Computed values

Crystal, Space group, Theory, Result
Rb2BaPb2S4, C2/m, r2SCAN+rVV10, effective mass of electrons 0.43 m0
PbGeP₂O₈, C2/m, DFT-r2SCAN, nearest-neighbour bond length d(P–O) 1.51 Å; nearest-neighbour bond length d(Ge–O) 1.83 Å; nearest-neighbour bond length d(Pb–O) 2.61 Å